We ran PBEsol on ordered Sr0.5Ca0.5Se2 (space group P4/nbm) and found that its elastic constant C13 is 24.54 GPa, its elastic constant C33 is 82.00 GPa, its elastic constant C44 is 28.10 GPa, its median energy of the optical transitions is 4.151 eV, its Poisson's ratio (Hill average) is 0.256 and its longitudinal speed of sound in a polycrystal is 4.252 km/s. We ran HSE06 on HfPtNi2Al4 (space group R3m) (using the TiPtNi2Al4 cell parameters) and found that its density of states within about 0.2 eV of the Fermi level is 0.371 states/eV per atom.